Relaxed structures from a DFT study of SiH4 adsorbed on Ni-terminated δ-Ni2Si(100) (axes b < a < c) precovered with 2.9 PF3 per nm²

They can include metastable forms and reference structures, such as a clean host or a free molecule. Learned potentials proposed many of the starting structures, and made any amorphous part.

A slab (F9H4Ni48P3Si25), relaxed in rev-vdW-DF2 with the first 32 atoms held:
89
Lattice="10.2355 0 0 -0.551 10.2207 0 0 0 27.5" pbc="T T F"
Ni 0.311 1.679 6
Ni 7.85 4.234 6
Ni 5.154 6.789 6
Ni 2.457 9.344 6
Ni 4.737 0.949 6.646
Ni 2.041 3.504 6.646
Ni 9.58 6.059 6.646
Ni 6.883 8.614 6.646
Si 9.008 0.055 6.872
Si 6.311 2.61 6.872
Si 3.615 5.165 6.872
Si 0.918 7.72 6.872
Si 2.542 1.332 7.232
Si -0.155 3.887 7.232
Si 7.384 6.443 7.232
Si 4.687 8.998 7.232
Ni 8.507 2.226 7.459
Ni 5.81 4.782 7.459
Ni 3.114 7.337 7.459
Ni 0.417 9.892 7.459
Ni 6.777 0.401 8.104
Ni 4.081 2.956 8.104
Ni 1.384 5.511 8.104
Ni 8.923 8.067 8.104
Ni 0.762 2.154 8.508
Ni 8.3 4.709 8.508
Ni 5.604 7.264 8.508
Ni 2.907 9.819 8.508
Ni 9.268 0.329 9.154
Ni 6.571 2.884 9.154
Ni 3.874 5.439 9.154
Ni 1.178 7.994 9.154
Si 4.996 1.22 9.289
Si 2.296 3.782 9.321
Si 9.844 6.329 9.321
Si 7.14 8.887 9.289
Si 8.752 2.485 9.728
Si 6.032 5.013 9.798
Si 3.34 7.576 9.793
Si 0.637 10.126 9.798
Ni 2.772 1.577 9.898
Ni 0.079 4.134 9.925
Ni 7.617 6.685 9.898
Ni 4.932 9.256 9.9
Ni 7.262 0.913 10.613
Ni 4.465 3.389 10.568
Ni 1.792 5.942 10.567
Ni 9.335 8.473 10.568
Ni 0.258 1.707 11.066
Ni 7.881 4.183 11.066
Ni 5.187 6.83 11.058
Ni 2.496 9.38 11.057
Ni 4.74 0.921 11.499
Ni 2.005 3.464 11.539
Ni 9.541 6.021 11.539
Ni 6.855 8.616 11.499
Si 8.95 0.005 12.119
Si 6.265 2.549 12.119
Si 2.52 1.299 12.191
Si -0.171 3.87 12.248
Ni 5.777 4.753 12.242
Si 3.541 5.075 12.207
Si 7.352 6.419 12.191
Ni 3.088 7.31 12.239
Si 0.832 7.642 12.207
Si 4.677 8.987 12.226
Ni 0.39 9.857 12.241
Ni 8.51 2.23 12.62
Ni 4.059 2.873 12.943
Ni 8.841 8.04 12.943
Ni 6.758 0.381 12.975
Ni 1.358 5.483 12.958
H 8.955 2.699 14.029
H 6.631 0.244 14.531
Si 7.81 1.489 14.688
P 3.845 2.427 14.964
P 1.53 5.666 15.02
P 8.404 7.798 14.963
F 4.169 0.957 15.444
F 6.917 8.038 15.439
H 8.806 0.779 15.534
H 7.047 2.444 15.536
F 2.393 2.523 15.584
F 8.579 6.352 15.58
F 2.949 5.445 15.68
F 1.23 7.07 15.68
F 0.687 4.773 16.008
F 4.622 3.197 16.099
F 9.126 8.614 16.101

A slab (F9H4Ni48P3Si25), relaxed in rev-vdW-DF2 with the first 32 atoms held:
89
Lattice="10.2355 0 0 -0.551 10.2207 0 0 0 27.5" pbc="T T F"
Ni 0.311 1.679 6
Ni 7.85 4.234 6
Ni 5.154 6.789 6
Ni 2.457 9.344 6
Ni 4.737 0.949 6.646
Ni 2.041 3.504 6.646
Ni 9.58 6.059 6.646
Ni 6.883 8.614 6.646
Si 9.008 0.055 6.872
Si 6.311 2.61 6.872
Si 3.615 5.165 6.872
Si 0.918 7.72 6.872
Si 2.542 1.332 7.232
Si -0.155 3.887 7.232
Si 7.384 6.443 7.232
Si 4.687 8.998 7.232
Ni 8.507 2.226 7.459
Ni 5.81 4.782 7.459
Ni 3.114 7.337 7.459
Ni 0.417 9.892 7.459
Ni 6.777 0.401 8.104
Ni 4.081 2.956 8.104
Ni 1.384 5.511 8.104
Ni 8.923 8.067 8.104
Ni 0.762 2.154 8.508
Ni 8.3 4.709 8.508
Ni 5.604 7.264 8.508
Ni 2.907 9.819 8.508
Ni 9.268 0.329 9.154
Ni 6.571 2.884 9.154
Ni 3.874 5.439 9.154
Ni 1.178 7.994 9.154
Si 7.135 8.886 9.24
Si 4.994 1.227 9.332
Si 2.304 3.778 9.331
Si 9.845 6.334 9.325
Si 0.663 10.149 9.72
Si 8.736 2.461 9.79
Si 6.038 5.018 9.793
Si 3.323 7.569 9.803
Ni 2.777 1.581 9.928
Ni 0.078 4.129 9.92
Ni 7.636 6.707 9.888
Ni 4.904 9.242 9.89
Ni 7.166 0.843 10.551
Ni 4.494 3.375 10.571
Ni 1.778 5.931 10.576
Ni 9.438 8.57 10.653
Ni 7.899 4.283 11.042
Ni 0.365 1.63 11.075
Ni 5.163 6.797 11.074
Ni 2.399 9.377 11.056
Ni 6.845 8.592 11.413
Ni 9.537 6.078 11.55
Ni 4.714 0.888 11.558
Ni 2.019 3.482 11.553
Si 9.003 0.032 12.04
Si 2.534 1.327 12.242
Ni 8.482 2.221 12.224
Si 6.244 2.477 12.205
Si -0.168 3.88 12.23
Ni 5.796 4.717 12.245
Si 3.547 5.095 12.211
Si 7.326 6.408 12.175
Ni 3.056 7.309 12.246
Si 0.811 7.66 12.229
Si 4.643 8.951 12.193
Ni 0.433 9.876 12.65
Ni 6.832 0.228 12.917
Ni 4.074 2.928 12.975
Ni 1.333 5.488 12.966
Ni 8.681 8.092 12.966
H 6.693 0.264 14.433
H 8.479 7.805 14.45
Si 7.207 9.047 14.548
P 0.864 9.976 14.688
P 4.43 3.079 15.025
P 1.075 5.442 15.026
H 6.195 8.098 15.103
F 2.381 9.885 15.119
F 0.992 1.04 15.495
F 5.877 2.741 15.563
F 9.885 5.765 15.621
F 4.293 4.509 15.686
F 0.325 8.899 15.708
H 7.911 9.725 15.678
F 1.322 4.084 15.792
F 1.925 6.387 15.957
F 3.619 2.263 16.102

A slab (F9H4Ni48P3Si25), relaxed in rev-vdW-DF2 with the first 32 atoms held:
89
Lattice="10.2355 0 0 -0.551 10.2207 0 0 0 27.5" pbc="T T F"
Ni 0.311 1.679 6
Ni 7.85 4.234 6
Ni 5.154 6.789 6
Ni 2.457 9.344 6
Ni 4.737 0.949 6.646
Ni 2.041 3.504 6.646
Ni 9.58 6.059 6.646
Ni 6.883 8.614 6.646
Si 9.008 0.055 6.872
Si 6.311 2.61 6.872
Si 3.615 5.165 6.872
Si 0.918 7.72 6.872
Si 2.542 1.332 7.232
Si -0.155 3.887 7.232
Si 7.384 6.443 7.232
Si 4.687 8.998 7.232
Ni 8.507 2.226 7.459
Ni 5.81 4.782 7.459
Ni 3.114 7.337 7.459
Ni 0.417 9.892 7.459
Ni 6.777 0.401 8.104
Ni 4.081 2.956 8.104
Ni 1.384 5.511 8.104
Ni 8.923 8.067 8.104
Ni 0.762 2.154 8.508
Ni 8.3 4.709 8.508
Ni 5.604 7.264 8.508
Ni 2.907 9.819 8.508
Ni 9.268 0.329 9.154
Ni 6.571 2.884 9.154
Ni 3.874 5.439 9.154
Ni 1.178 7.994 9.154
Si 5.008 1.223 9.33
Si 2.304 3.784 9.315
Si 9.829 6.327 9.251
Si 7.138 8.889 9.338
Si 6.045 5.029 9.719
Si 8.718 2.455 9.807
Si 3.357 7.564 9.79
Si 0.651 10.154 9.775
Ni 2.813 1.62 9.906
Ni 0.067 4.126 9.884
Ni 7.606 6.687 9.906
Ni 4.917 9.234 9.934
Ni 1.799 5.934 10.546
Ni 9.306 8.514 10.543
Ni 7.191 0.794 10.579
Ni 4.578 3.503 10.724
Ni 0.374 1.75 11.035
Ni 2.508 9.407 11.042
Ni 7.749 4.227 11.089
Ni 5.197 6.692 11.098
Ni 9.517 5.993 11.431
Ni 1.994 3.547 11.535
Ni 4.738 0.966 11.557
Ni 6.857 8.545 11.57
Si 0.902 7.716 11.9
Si 2.516 1.316 12.174
Ni 8.508 2.154 12.226
Si 6.256 2.556 12.227
Si 10.025 3.878 12.206
Si 7.354 6.387 12.214
Ni 3.115 7.328 12.219
Ni 0.376 9.897 12.213
Si 8.372 10.126 12.25
Si 3.512 5.103 12.281
Si 4.68 9.001 12.255
Ni 5.78 4.758 12.724
Ni 1.212 5.628 12.922
Ni 9.027 7.893 12.919
Ni 6.753 0.375 12.987
Ni 3.929 2.884 13.051
H 1.315 5.586 14.444
H 8.93 7.939 14.442
Si 0.123 6.893 14.599
P 6.391 4.76 14.715
P 7.015 0.173 15.041
F 1.483 2.637 15.022
P 3.05 2.841 14.956
F 7.928 4.531 14.999
H 1.03 7.884 15.247
F 6.16 6.031 15.617
F 6.681 8.949 15.637
F 8.259 0.879 15.712
F 5.877 3.673 15.746
H 9.668 6.134 15.68
F 3.125 4.103 15.907
F 3.435 1.736 16.009
F 5.916 0.66 16.057

A slab (F9H4Ni48P3Si25), relaxed in rev-vdW-DF2 with the first 32 atoms held:
89
Lattice="10.2355 0 0 -0.551 10.2207 0 0 0 27.5" pbc="T T F"
Ni 0.311 1.679 6
Ni 7.85 4.234 6
Ni 5.154 6.789 6
Ni 2.457 9.344 6
Ni 4.737 0.949 6.646
Ni 2.041 3.504 6.646
Ni 9.58 6.059 6.646
Ni 6.883 8.614 6.646
Si 9.008 0.055 6.872
Si 6.311 2.61 6.872
Si 3.615 5.165 6.872
Si 0.918 7.72 6.872
Si 2.542 1.332 7.232
Si -0.155 3.887 7.232
Si 7.384 6.443 7.232
Si 4.687 8.998 7.232
Ni 8.507 2.226 7.459
Ni 5.81 4.782 7.459
Ni 3.114 7.337 7.459
Ni 0.417 9.892 7.459
Ni 6.777 0.401 8.104
Ni 4.081 2.956 8.104
Ni 1.384 5.511 8.104
Ni 8.923 8.067 8.104
Ni 0.762 2.154 8.508
Ni 8.3 4.709 8.508
Ni 5.604 7.264 8.508
Ni 2.907 9.819 8.508
Ni 9.268 0.329 9.154
Ni 6.571 2.884 9.154
Ni 3.874 5.439 9.154
Ni 1.178 7.994 9.154
Si 7.134 8.886 9.235
Si 4.995 1.228 9.334
Si 2.305 3.779 9.329
Si 9.845 6.336 9.326
Si 0.665 10.149 9.72
Si 8.734 2.461 9.79
Si 6.035 5.017 9.796
Si 3.321 7.567 9.807
Ni 2.777 1.581 9.925
Ni 0.079 4.131 9.912
Ni 7.635 6.706 9.885
Ni 4.902 9.239 9.889
Ni 7.163 0.844 10.551
Ni 4.493 3.371 10.575
Ni 1.777 5.931 10.583
Ni 9.443 8.568 10.652
Ni 7.899 4.284 11.039
Ni 0.363 1.63 11.075
Ni 5.156 6.794 11.079
Ni 2.399 9.375 11.058
Ni 6.846 8.589 11.405
Ni 2.018 3.483 11.549
Ni 4.716 0.884 11.561
Ni 9.533 6.079 11.55
Si 9.009 0.034 12.029
Si 2.532 1.326 12.233
Ni 8.476 2.22 12.225
Si 6.238 2.468 12.236
Si -0.173 3.876 12.212
Ni 5.796 4.712 12.243
Si 3.544 5.095 12.233
Si 7.322 6.411 12.172
Si 0.806 7.655 12.248
Si 4.645 8.945 12.194
Ni 3.05 7.307 12.257
Ni 0.44 9.877 12.656
Ni 6.846 0.216 12.915
Ni 4.063 2.923 12.976
Ni 1.32 5.476 12.976
Ni 8.678 8.101 12.963
H 6.72 0.254 14.429
H 8.495 7.827 14.451
Si 7.215 9.043 14.559
P 0.843 10.019 14.697
P 4.351 2.983 15.037
P 0.965 5.335 15.021
H 6.204 8.092 15.111
F 2.352 10.135 15.164
F 0.796 1.011 15.504
F 0.642 3.918 15.632
F 4.979 4.302 15.639
F 5.323 1.949 15.726
F -0.261 6.101 15.65
F 0.444 8.867 15.698
H 7.916 9.717 15.694
F 3.148 2.839 16.046
F 2.069 5.79 16.053

A slab (F9H4Ni48P3Si25), relaxed in rev-vdW-DF2 with the first 32 atoms held:
89
Lattice="10.2355 0 0 -0.551 10.2207 0 0 0 27.5" pbc="T T F"
Ni 0.311 1.679 6
Ni 7.85 4.234 6
Ni 5.154 6.789 6
Ni 2.457 9.344 6
Ni 4.737 0.949 6.646
Ni 2.041 3.504 6.646
Ni 9.58 6.059 6.646
Ni 6.883 8.614 6.646
Si 9.008 0.055 6.872
Si 6.311 2.61 6.872
Si 3.615 5.165 6.872
Si 0.918 7.72 6.872
Si 2.542 1.332 7.232
Si -0.155 3.887 7.232
Si 7.384 6.443 7.232
Si 4.687 8.998 7.232
Ni 8.507 2.226 7.459
Ni 5.81 4.782 7.459
Ni 3.114 7.337 7.459
Ni 0.417 9.892 7.459
Ni 6.777 0.401 8.104
Ni 4.081 2.956 8.104
Ni 1.384 5.511 8.104
Ni 8.923 8.067 8.104
Ni 0.762 2.154 8.508
Ni 8.3 4.709 8.508
Ni 5.604 7.264 8.508
Ni 2.907 9.819 8.508
Ni 9.268 0.329 9.154
Ni 6.571 2.884 9.154
Ni 3.874 5.439 9.154
Ni 1.178 7.994 9.154
Si 4.996 1.232 9.31
Si 2.297 3.777 9.318
Si 9.839 6.33 9.316
Si 7.152 8.89 9.31
Si 8.745 2.478 9.714
Si 6.038 5.005 9.803
Si 3.355 7.591 9.777
Si 0.625 10.131 9.807
Ni 2.762 1.57 9.909
Ni 0.078 4.132 9.91
Ni 7.611 6.678 9.905
Ni 4.954 9.278 9.898
Ni 1.805 5.956 10.517
Ni 4.465 3.392 10.565
Ni 9.336 8.472 10.569
Ni 7.285 0.93 10.701
Ni 0.201 1.7 11.095
Ni 7.878 4.139 11.087
Ni 5.195 6.831 11.051
Ni 2.496 9.386 11.052
Ni 4.721 0.948 11.522
Ni 1.995 3.439 11.532
Ni 9.522 6.005 11.529
Ni 6.888 8.599 11.522
Si 3.537 5.083 12.149
Si 2.523 1.307 12.238
Si 6.255 2.534 12.214
Si -0.196 3.84 12.212
Ni 5.786 4.757 12.23
Si 7.362 6.42 12.23
Ni 3.078 7.297 12.229
Si 0.843 7.636 12.155
Si 4.656 8.962 12.164
Ni 0.393 9.862 12.231
Si 8.383 10.213 12.25
Ni 8.491 2.211 12.735
Ni 1.334 5.453 12.829
Ni 6.674 0.292 13.015
Ni 4.042 2.937 12.96
Ni 8.905 8.014 12.96
H 8.095 2.313 14.251
H 0.481 1.99 14.803
P 3.989 3.205 15.018
P 9.127 7.856 15.016
P 5.668 10.029 14.986
Si 9.448 2.722 15.055
H 9.647 4.198 15.142
F 5.877 8.527 15.443
F 4.162 10.175 15.453
F 3.57 4.623 15.579
F 0.313 7.462 15.591
F 8.282 6.804 15.838
F 3.036 2.34 15.935
F 5.319 3.03 15.86
F 8.872 9.117 15.938
F 6.893 0.502 16.234
H 8.875 2.254 16.351

A slab (F9H4Ni48P3Si25), relaxed in rev-vdW-DF2 with the first 32 atoms held:
89
Lattice="10.2355 0 0 -0.551 10.2207 0 0 0 27.5" pbc="T T F"
Ni 0.311 1.679 6
Ni 7.85 4.234 6
Ni 5.154 6.789 6
Ni 2.457 9.344 6
Ni 4.737 0.949 6.646
Ni 2.041 3.504 6.646
Ni 9.58 6.059 6.646
Ni 6.883 8.614 6.646
Si 9.008 0.055 6.872
Si 6.311 2.61 6.872
Si 3.615 5.165 6.872
Si 0.918 7.72 6.872
Si 2.542 1.332 7.232
Si -0.155 3.887 7.232
Si 7.384 6.443 7.232
Si 4.687 8.998 7.232
Ni 8.507 2.226 7.459
Ni 5.81 4.782 7.459
Ni 3.114 7.337 7.459
Ni 0.417 9.892 7.459
Ni 6.777 0.401 8.104
Ni 4.081 2.956 8.104
Ni 1.384 5.511 8.104
Ni 8.923 8.067 8.104
Ni 0.762 2.154 8.508
Ni 8.3 4.709 8.508
Ni 5.604 7.264 8.508
Ni 2.907 9.819 8.508
Ni 9.268 0.329 9.154
Ni 6.571 2.884 9.154
Ni 3.874 5.439 9.154
Ni 1.178 7.994 9.154
Si 4.998 1.223 9.324
Si 2.297 3.777 9.306
Si 9.838 6.329 9.304
Si 7.143 8.889 9.323
Si 8.725 2.457 9.796
Si 6.031 5.014 9.795
Si 3.343 7.579 9.782
Si 0.637 10.125 9.794
Ni 2.774 1.577 9.907
Ni 0.076 4.13 9.904
Ni 7.615 6.688 9.907
Ni 4.921 9.244 9.92
Ni 1.805 5.956 10.531
Ni 7.18 0.825 10.573
Ni 4.477 3.394 10.576
Ni 9.339 8.486 10.575
Ni 0.34 1.714 11.051
Ni 7.883 4.265 11.051
Ni 5.189 6.827 11.056
Ni 2.493 9.382 11.055
Ni 4.718 0.937 11.545
Ni 2.012 3.482 11.521
Ni 9.559 6.028 11.518
Ni 6.874 8.593 11.544
Si 2.526 1.319 12.222
Ni 8.477 2.195 12.239
Si 6.234 2.541 12.225
Si -0.179 3.861 12.226
Ni 5.792 4.759 12.246
Si 3.55 5.101 12.185
Si 7.372 6.426 12.223
Ni 3.093 7.314 12.242
Si 0.859 7.653 12.174
Si 4.681 8.99 12.238
Ni 0.396 9.872 12.246
Si 8.394 10.195 12.218
Ni 1.344 5.471 12.861
Ni 6.755 0.376 12.971
Ni 4.021 2.938 12.963
Ni 8.91 8.006 12.962
P 6.853 0.462 15.044
P 3.637 3.09 14.999
P 9.111 7.631 14.996
F 2.234 3.693 15.421
F 9.805 6.266 15.407
F 8.244 0.211 15.753
F 6.508 1.823 15.77
F 3.589 1.797 15.903
F 4.538 3.992 15.924
F 7.838 7.501 15.92
F -0.266 8.583 15.911
F 5.422 9.725 15.936
H 10.033 3.599 17.583
H 1.275 5.46 18.089
Si 0.361 4.441 18.676
H 9.488 5.122 19.4
H 1.12 3.58 19.626

A slab (F9H4Ni48P3Si25), relaxed in rev-vdW-DF2 with the first 32 atoms held:
89
Lattice="10.2355 0 0 -0.551 10.2207 0 0 0 27.5" pbc="T T F"
Ni 0.311 1.679 6
Ni 7.85 4.234 6
Ni 5.154 6.789 6
Ni 2.457 9.344 6
Ni 4.737 0.949 6.646
Ni 2.041 3.504 6.646
Ni 9.58 6.059 6.646
Ni 6.883 8.614 6.646
Si 9.008 0.055 6.872
Si 6.311 2.61 6.872
Si 3.615 5.165 6.872
Si 0.918 7.72 6.872
Si 2.542 1.332 7.232
Si -0.155 3.887 7.232
Si 7.384 6.443 7.232
Si 4.687 8.998 7.232
Ni 8.507 2.226 7.459
Ni 5.81 4.782 7.459
Ni 3.114 7.337 7.459
Ni 0.417 9.892 7.459
Ni 6.777 0.401 8.104
Ni 4.081 2.956 8.104
Ni 1.384 5.511 8.104
Ni 8.923 8.067 8.104
Ni 0.762 2.154 8.508
Ni 8.3 4.709 8.508
Ni 5.604 7.264 8.508
Ni 2.907 9.819 8.508
Ni 9.268 0.329 9.154
Ni 6.571 2.884 9.154
Ni 3.874 5.439 9.154
Ni 1.178 7.994 9.154
Si 4.998 1.222 9.322
Si 2.296 3.776 9.304
Si 9.838 6.328 9.303
Si 7.142 8.89 9.322
Si 8.726 2.457 9.795
Si 6.03 5.014 9.795
Si 3.342 7.578 9.783
Si 0.637 10.123 9.796
Ni 2.775 1.576 9.906
Ni 0.075 4.13 9.904
Ni 7.616 6.689 9.904
Ni 4.919 9.243 9.921
Ni 1.804 5.956 10.53
Ni 7.18 0.826 10.571
Ni 4.477 3.394 10.574
Ni 9.338 8.485 10.576
Ni 0.343 1.713 11.051
Ni 7.884 4.265 11.051
Ni 5.189 6.829 11.054
Ni 2.494 9.382 11.055
Ni 4.719 0.936 11.544
Ni 2.013 3.481 11.519
Ni 9.561 6.029 11.517
Ni 6.87 8.596 11.543
Si 2.527 1.316 12.221
Ni 8.479 2.195 12.236
Si 6.235 2.544 12.209
Si -0.178 3.861 12.225
Ni 5.79 4.761 12.246
Si 3.549 5.1 12.186
Si 7.369 6.426 12.214
Ni 3.092 7.314 12.24
Si 0.856 7.65 12.196
Si 4.681 8.993 12.243
Ni 0.395 9.869 12.247
Si 8.394 10.194 12.215
Ni 1.345 5.469 12.861
Ni 6.757 0.382 12.972
Ni 4.024 2.936 12.961
Ni 8.903 8.004 12.961
P 6.897 0.53 15.04
P 3.652 3.088 14.998
P 9.009 7.6 14.995
F 2.231 3.635 15.435
F 9.566 6.179 15.415
F 8.3 0.281 15.725
F 6.596 1.924 15.722
F 3.672 1.803 15.914
F 4.526 4.036 15.904
F 7.689 7.574 15.862
F -0.33 8.468 15.956
F 5.472 9.847 15.991
H 9.834 3.431 17.511
H 9.432 5.532 18.66
Si 9.907 4.13 18.826
H 1.08 4.135 19.309
H 9.047 3.424 19.816

A slab (F9Ni48P3Si24), relaxed in rev-vdW-DF2 with the first 32 atoms held:
84
Lattice="10.2355 0 0 -0.551 10.2207 0 0 0 27.5" pbc="T T F"
Ni 0.311 1.679 6
Ni 7.85 4.234 6
Ni 5.154 6.789 6
Ni 2.457 9.344 6
Ni 4.737 0.949 6.646
Ni 2.041 3.504 6.646
Ni 9.58 6.059 6.646
Ni 6.883 8.614 6.646
Si 9.008 0.055 6.872
Si 6.311 2.61 6.872
Si 3.615 5.165 6.872
Si 0.918 7.72 6.872
Si 2.542 1.332 7.232
Si -0.155 3.887 7.232
Si 7.384 6.443 7.232
Si 4.687 8.998 7.232
Ni 8.507 2.226 7.459
Ni 5.81 4.782 7.459
Ni 3.114 7.337 7.459
Ni 0.417 9.892 7.459
Ni 6.777 0.401 8.104
Ni 4.081 2.956 8.104
Ni 1.384 5.511 8.104
Ni 8.923 8.067 8.104
Ni 0.762 2.154 8.508
Ni 8.3 4.709 8.508
Ni 5.604 7.264 8.508
Ni 2.907 9.819 8.508
Ni 9.268 0.329 9.154
Ni 6.571 2.884 9.154
Ni 3.874 5.439 9.154
Ni 1.178 7.994 9.154
Si 4.995 1.218 9.303
Si 2.3 3.779 9.321
Si 9.84 6.332 9.321
Si 7.138 8.886 9.303
Si 8.736 2.468 9.782
Si 6.031 5.014 9.795
Si 3.332 7.568 9.794
Si 0.637 10.125 9.795
Ni 2.773 1.578 9.906
Ni 0.078 4.133 9.921
Ni 7.617 6.687 9.906
Ni 4.918 9.241 9.903
Ni 7.199 0.846 10.531
Ni 4.496 3.377 10.574
Ni 1.787 5.937 10.571
Ni 9.32 8.504 10.574
Ni 0.347 1.719 11.055
Ni 7.888 4.272 11.055
Ni 5.184 6.824 11.051
Ni 2.49 9.377 11.051
Ni 4.718 0.92 11.517
Ni 2.03 3.486 11.543
Ni 9.562 6.048 11.543
Ni 6.855 8.593 11.517
Si 2.529 1.317 12.22
Ni 8.486 2.204 12.241
Si 6.251 2.542 12.183
Si -0.16 3.882 12.241
Ni 5.791 4.761 12.245
Si 3.554 5.087 12.212
Si 7.37 6.429 12.22
Ni 3.086 7.307 12.236
Si 0.843 7.655 12.212
Si 4.664 8.973 12.224
Ni 0.398 9.871 12.245
Si 8.393 10.212 12.183
Ni 6.738 0.36 12.86
Ni 4.065 2.898 12.959
Ni 1.363 5.489 12.969
Ni 8.866 8.048 12.959
P 4.233 2.52 14.994
P 1.479 5.611 15.04
P 8.479 8.196 14.994
F 4.876 1.134 15.413
F 7.06 8.764 15.413
F 2.874 5.363 15.741
F 1.155 6.991 15.741
F 2.946 2.437 15.902
F 5.114 3.445 15.916
F 8.465 6.905 15.902
F 9.356 9.124 15.916
F 0.599 4.682 15.96
